First-principles data

At the DFT-r2SCAN level, Y5Mo2O12 (#12) (remark: the magnetic order is undecided) shows a maximum on-site magnetic moment of 0.20 μB, a Js of 0.05 T and an energetic preference for ferromagnetism over the lowest-lying alternative ordering of 0.0 meV per magnetic atom.